## monoclinic Be2Si2P3As [C2]
DFT-r2SCAN results
hole effective mass (harmonic mean over directions): 0.282 m0